Calculated properties

trigonal AlMoN2 (P-3m1) / PET-OMat-S (machine-learned potential) / volume: 9.3 Å³/atom